Mo–In pair (neutral atoms, isolated), lowest electronic state found, head-on collision, vs. center-of-mass energy / scalar-relativistic MP2 (remark: not checked against measurements; less sure, as one determinant describes the pair poorly) / turning-point distance for a collision energy of 10 eV 1.777 angstrom / turning-point distance for a collision energy of 30 eV 1.506 angstrom
interstitial H at the coincidence interface of CoAl(110) with Si-terminated 3C-SiC(111), one solute atom per 0.90 nm², matched at 8:11 surface cells, rotated by 12.4°, SiC strained by 3.1% and -3.3% / r2SCAN (remark: not checked against measurements; an idealized interface, with no sites tried inside the SiC; the host has moments that may be an artifact; may not be fully relaxed; the interface was relaxed in a higher electronic state) / E_seg,min (bulk interstitial reference in CoAl, negative = bound) -1.05 eV
an N dangling bond (backed by two Si) near the interface of nitrided SiO2 on Si0.75Ge0.25(110) strained to Si, 0.3 Å into the amorphous SiO2 from interface 2, total charge +1, reaction: N-H + H in a bond of the channel → bare N + H2 / HISS (remark: one path at one site in one model; the atom ends bonded to another, not bare; not checked against measurements) / ΔE = E_final − E_initial 0.70 eV
Ni(C2H5)Cl* + H* → NiCl* + C2H6* step on the (111) surface of Ni / rev-vdW-DF2 (remark: this method missed its lab check; the saddle is only one stage's, and another may be higher; DFT didn't follow the whole path) / Ea relative to separately adsorbed reactants 0.50 eV